Simulation summary

[PET-MAD-S 1.6 (machine-learned potential)] PtAuIn3 in P2/c, #13, superlattice, 2/2 stacking: formation energy = -0.4 eV per atom
[HSE06+D3(BJ)] TaNbS4 in R3m, 1 + 1 superlattice: formation energy = -1.3 eV per atom
[SOGGA11] RhSnS in P21/c (remark: doubtful: it includes the strain energy of another functional's geometry): formation energy = -0.6 eV per atom
[DFT-r2SCAN] Zn2InGaP2O2 in Pm, #6, superlattice, 1/1 stacking: formation energy = -0.9 eV per atom